Computed values

- regular Si-Si bond site near the interface in model 2 of the SiO$_2$/Si(001) stack, 0.7 Å into the Si from interface 1, at a site bonded to 1 O + 3 Si: HISS (remark: one site in one model; shallow levels aren't counted) charge state of lowest formation energy over the whole Si band gap 0.00 e